Calculated properties

r2SCAN+rVV10 on rescaled r2SCAN geometries gives C trapped at a vacancy of Si in TaSi2 (P6222) (remark: not checked against measurements) a log₁₀ cv for 50% C trapping at 100 °C (cv in vacancies per host atom) of -30.8, a log₁₀ cv for 50% C trapping at 400 °C (cv in vacancies per host atom) of -17.8 and a log₁₀ cv for 50% C trapping at 800 °C (cv in vacancies per host atom) of -11.8.
r2SCAN+rVV10 on rescaled r2SCAN geometries gives carbon trapped by the hafnium vacancy in hafnium nitride (Fm-3m) (remark: not checked against measurements) a log₁₀ cv for 50% C trapping at 100 °C (cv in vacancies per host atom) of -10.1, a log₁₀ cv for 50% C trapping at 400 °C (cv in vacancies per host atom) of -5.5 and a log₁₀ cv for 50% C trapping at 800 °C (cv in vacancies per host atom) of -3.3.
PBEsol on rescaled r2SCAN geometries gives C bound to a monovacancy in silver (Fm-3m) (remark: not checked against measurements; a site further from the vacancy may bind it more) a log₁₀ cv for 50% C trapping at 100 °C (cv in vacancies per host atom) of -1.0, a log₁₀ cv for 50% C trapping at 400 °C (cv in vacancies per host atom) of -1.0 and a log₁₀ cv for 50% C trapping at 800 °C (cv in vacancies per host atom) of -0.9.